Simulation summary

Q: What does r²SCAN+rVV10 give for the band of the Si-O stretch of OH bonded to Hf and Si (one mode per cell) at the reacting site before the step O-HfCl3* + H2S → O-HfCl2(SH)* + HCl (earlier: HfCl4 binds at O-H and loses Cl as HCl) on α-cristobalite SiO2(101) with a single-silanol density of 4.9 nm⁻² (1.6 nm² per periodic cell)?
A: The ⟨d⟩ of the stretching bonds is 1.675 Å and the longitudinal interatomic force constant (Cartesian IFC) of the bond is 18.7 eV/Å².